Computed values

Within r2SCAN meta-GGA, low-temperature argyrodite Cu8GeS6 is found to have a bulk modulus B of 70 GPa.